L12 Ni3Ge by GGA-PBE (remark: doubtful) => mean density of states in a window of roughly ±0.2 eV centred on E_F 0.478 states/eV per atom
NbTa3Si4 [Pmmm] by SCAN => mean density of states in a window of roughly ±0.2 eV centred on E_F 0.381 states/eV per atom